amorphous InGaZnO4 (cooled at 3 K/ps), O atom (bonded to 1 In, 1 Ga and 1 Zn at 1.82 to 2.09 Å), defect-free, quenched sample 5; r²SCAN (remark: such values missed their lab check; a learned potential made the glass); ¹⁷O quadrupole coupling constant (C_Q) 5.73 MHz; EFG asymmetry parameter η 0.55